Task: estimate the r2SCAN+rVV10 result for C15H12BrFN2O4 [P1].
Answer: effective mass of holes at an angle of 20° to [011] 12 m_0 and hole eff. mass (25° from bc-plane normal) 19 m_0

Task: estimate the r²SCAN result for tetragonal Ga3Sn5F19 [I4cm].
Answer: mh* along c 1.6 m_0

Task: estimate the r2SCAN+rVV10 result for C6H4CsNO3 [P21/c].
Answer: mh* (∥ b) 7.2 m_0, effective mass of holes at 9° to the ab-plane normal 29 m_0 and hole band mass in a direction inclined at 9° to [100] 47 m_0

Task: estimate the r²SCAN result for Ac3PdO6 [P-1].
Answer: effective hole mass along a direction 4 degrees from the crystallographic b axis 3.0 m_0, effective mass of holes at an angle of 8° to [101] 8.6 m_0 and effective mass of holes at an angle of 23° to [10−1] 15 m_0